Calculated properties

| crystal | space group | method | remark | calculated band gap [eV] | measured |
|---|---|---|---|---|---|
| beta-lithium antimonide | - | DFT-HSE06 | - | 1.19 | band gap = 1.25 eV (β) |
| AgCrF8Li2 | Cmmm | DFT-HSE06 | - | 2.44 | - |
| CrO6Ra2Ta | Fm-3m | DFT-HSE06 | - | 4.12 | - |
| C6H14Cl2CuN6O4 | P21/c | DFT-HSE06 | - | 3.51 | - |
| Cd2DyO6Sb | R3 | DFT-HSE06 | 4f levels left out | 3.46 | - |
| Al5Fe3O12 | C2/m | DFT-HSE06 | - | 3.66 | - |
| La2MgGaSe5 | Cmc21 | DFT-HSE06 | - | 0.00 | - |
| rubidium sesquioxide | P1 | DFT-HSE06 | - | 0.00 | - |
| K2SrNpF8 | Pmmm | DFT-HSE06 | - | 3.99 | - |
| Au3N3Ti4Zr2 | C2/c | DFT-r2SCAN | - | 0.00 | - |
| ordered Pt2Sn0.5Si0.5 | R-3m | DFT-HSE06 | - | 0.00 | - |
| C3Ga3Mo2Sc4 | C2/c | DFT-r2SCAN | - | 0.00 | - |
| Br5Cl2Cs3Pu2 | I4/mmm | DFT-HSE06 | - | 0.86 | - |
| Cs2F6LiV | C2/m | DFT-HSE06 | - | 3.62 | - |
| Ac2KS6U | R3 | r2SCAN+rVV10 | - | 1.44 | - |
| GdO5Ti2 | Pbam | DFT-HSE06 | - | 1.53 | - |
| BaCo6S8 | R-3 | DFT-HSE06 | - | 0.78 | - |
| Br13Cd3Cs7 | I4/mcm | DFT-HSE06 | - | 4.24 | - |
| Er2Na3PmS6 | C2/m | DFT-HSE06 | 4f levels left out | 3.19 | - |
| SrCe2PN5 | I4/mcm | DFT-HSE06 | - | 1.48 | - |
| Li3Sc2NpSe6 | C2/m | DFT-HSE06 | - | 1.60 | - |
| BaTe6 | P21/m | DFT-HSE06 | - | 0.00 | - |
| AsI4P3Sr8 | R-3m | r2SCAN+rVV10 | - | 1.77 | - |
| CuAuSe2S2 | P21/m | DFT-HSE06 | - | 0.67 | - |
| BiO3Sr | C2/c | DFT-HSE06 | - | 1.38 | - |
| CrGe2Hf | Pbam | DFT-r2SCAN | - | 0.00 | - |
| BiIn4Mg5 | P4/mmm | DFT-r2SCAN | - | 0.00 | - |
| tin sesquiselenide | R-3c | DFT-HSE06 | - | 0.00 | - |
| dolomite-type B2CaO6Sn | - | GW (G0W0@r2SCAN) | - | 7.03 | - |
| Tl2Cr2SiTe6 | C2/m | DFT-HSE06 | - | 0.00 | - |
| MoO7Y3 | C2221 | DFT-HSE06 | - | 1.33 | - |
| CsCrPuCl6 | C2 | r2SCAN+U | - | 1.43 | - |